Computed values

r2SCAN predicts that diffusion of the pair of substitutional P and a vacancy on Ni sites along the coincidence interface of NiAl(110) with Si-terminated 3C-SiC(111) (matched at 10:14 surface cells, rotated by 10.9°, SiC strained by 1.4% and -0.6%) (remark: this method missed its lab check; an idealized interface) has a point-defect segregation energy from bulk NiAl (negative if exothermic) of -1.84 eV.
ωB97X-D3(BJ) gives an intermediate in the insertion channel leading to MoO2(GeH2Cl)Cl in the gas-phase MoO2Cl2 + GeH2 reaction (total spin 0, having both the existing and the new bonds) a r_Mo–Cl (bond cleaved in the reaction) of 2.60 angstrom, a Mayer bond order (MBO) of the Mo–Cl bond cleaved during the reaction of 0.48, a Mo-Ge bond distance (bond that forms during the reaction) of 2.54 angstrom, a MBO of the Mo–Ge bond that forms in the reaction of 0.85, a Ge-Cl bond distance (bond that forms during the reaction) of 2.26 angstrom and a MBO of the Ge–Cl bond that forms in the reaction of 0.72.
rev-vdW-DF2 gives the reaction Ni(tmeda)Cl2* + AlI2* → Ni(tmeda)Cl* + AlClI2* on Al-terminated NiAl(100) (tmeda: tetramethylethylenediamine) (remark: this method missed its lab check; an adsorbate has partly split; the barrier may be far too high, as the path may not begin at the reactant's lowest pose; only an estimate, as no saddle converged; further bonds break past the saddle) an energy barrier measured from the isolated adsorbed reactants of 1.20 eV.
RPBE predicts that Ni substituting for Al at the Σ3 (112)[1-10] symmetric tilt grain boundary in CsCl-type IrAl (one solute atom per 0.88 nm²) (remark: not checked against measurements) has a Rice-Wang change in work of separation per solute atom, solute at its most stable site on either fracture surface (negative if embrittling) of 0.89 eV.
ωB97M-V/SMD//B3LYP-D4 gives the reaction of the SiGe model cluster Si(GeH3)3-GeH3 with HF2⁻ and NH4⁺ in water that breaks the Si–Ge bond (direct reaction with 1 M pre-associated etchant without forming an adduct, 3 extra explicit solvent waters) (remark: this method missed its lab check) a G_rel of the reactant complex (RC) at 25 °C, with the infinitely separated reactants set to zero of 26.7 kJ/mol, a free energy of TS1 with respect to the isolated reactants at 25 °C (Si–F bond forming, Si–Ge bond breaking, hydrogen transfer) of 108.9 kJ/mol, a Gibbs free energy of the intermediate (bond cleaved, new group on the central atom) relative to the separated reactants at 25 °C of 101.2 kJ/mol, a free energy of the hydrogen-transfer transition state TS2 with respect to the isolated reactants at 25 °C of 108.5 kJ/mol and a Gibbs free energy of the product complex relative to the separated reactants at 25 °C of -4.4 kJ/mol.
PBEsol on rescaled r²SCAN geometries gives sulfur hopping between interstitial positions in ditantalum nitride [P-31m, trigonal] (stable configuration: substitutional S on the N sublattice plus the ejected N atom) (remark: not checked against measurements; the lowest interstitial has a host atom off its site, which may take a high barrier to reach; in the undisturbed crystal it would dissolve less, bind to vacancies more strongly and perhaps move faster; reaching this path from the most stable site may cost more) an activation energy for migration in the (001) plane neglecting zero-point energy of 1.92 eV and an energy barrier to diffusion parallel to the (001) plane with zero-point vibrational energy from r2SCAN of 1.89 eV.
r2SCAN gives a Ga atom (bonded to 4 O; 3.81 Å from the defect) at interstitial H (charge +1; as a hydroxyl; nearest metals Ga at 2.4 Å, Zn at 2.7 Å, Ga at 2.8 Å, Zn at 2.8 Å and Ga at 3.4 Å) in amorphous gallium zinc oxide with an atomic Ga:Zn ratio of 1:1 (remark: such values missed their lab check; a learned potential made the glass) a ⁷¹Ga C_Q of -20.2 MHz and an asymmetry parameter η of the electric field gradient tensor of 0.24.
DD-PBE0 on HSE06 geometries gives a Co_Y center in cubic yttrium oxide (defect charge +2, spin quantum number 3, Y lattice site coordinated to 6 O, ⟨d⟩ = 2.28 Å, point symmetry approx. C1) (remark: a lower, rearranged state exists) a combined contribution of all cobalt atoms to the net spin magnetisation of 3.33 electrons, a combined contribution of all oxygen atoms to the net spin magnetisation of 2.67 electrons and a combined contribution of all yttrium atoms to the net spin magnetisation of 0.01 electrons.